First-principles data

| Compound | System | Method | Average copper–oxo bond length [Å] | d_avg(Cu–OH₂) [Å] | Mean count of donated hydrogen bonds to outer-sphere water | Average number of H-bonds accepted from outer-shell waters |
|---|---|---|---|---|---|---|
| [CuO(H2O)4]+ (solvent: water) | square pyramidal, triplet | B3LYP-D4/C-PCM with 12 explicit outer waters | 1.888 | 2.110 | 8 | 3.7 |